| formula | symmetry | system | theory | result | measured |
|---|---|---|---|---|---|
| strontium tungsten oxide Sr2WO4 | I4/mmm, no. 139 | (100) in-plane biaxial strain of +1% | MACE-MPA-0 (machine-learned potential) | mean atomic volume 15.0 A^3/atom | - |
| antifluorite K2O | - | - | r2SCAN | a 6.364 Å; density ρ 2.428 g/cm³; ⟨d_NN⟩ 2.756 Å | a = 6.436 Å (anti-fluorite, 298 K), density 2.32 g/cm³ (CaF2 type) |
| lithium magnesium chloride Li2MgCl4 | Cmmm, no. 65 | - | PET-OMat-S (machine-learned potential) | compression modulus 24 GPa | - |
| Ag2Al2S3Te | C2, no. 5 | ε_[001] = -0.8%, uniaxial | GW (G₀W₀@HSE06) | computed lowest direct band-gap energy E_dir 3.035 eV | - |